Simulation summary

Si(100)-(2×1), with one H on each dimer atom, then modified (H replaced by I: 1.7 per nm²), recoil ejection of SiI from the surface, kick along the outward normal to the group SiI as a whole, which has 3 Si-Si bonds to the surface and whose Si lies 2.28 Å below the highest atom, 1.18 nm² cell at 0 K
functional: r2SCAN molecular dynamics
remark: not checked against measurements; it's so stretched that it may come apart
kinetic energy left in the outward centre-of-mass motion of SiI once free of the surface, estimated for a recoil of 34.86 eV: 24.43 eV